DFT results

| formula | space group | system | functional | remark | result |
|---|---|---|---|---|---|
| rutile GeO<sub>2</sub> | #136 | Pd substitutional on Ge (Pd<sub>Ge</sub>), net spin 0 μB at charge 0 and 1 μB at charge -1 | DD-r²SCAN | - | mass-weighted displacement ΔQ between the charge states (0/-1) 1.23 amu^½ Å; largest displacement of an atom between the charge states (0/-1) 0.13 Å |
| zinc indium gallium oxide ZnInGaO<sub>4</sub> | #160 | Ag substitutional on Zn (Ag<sub>Zn</sub>), ordered model, charge +1 | PBEsol (partly with r²SCAN force constants) + T-matrix | not checked against measurements; the defect's scattering is probably a little low; a charged defect's resonance can depend on the cell's size; the real, disordered material conducts heat much less well | lowest resonant phonon-scattering frequency (sharp or broad, from the scattering phase shifts) 2.1 THz |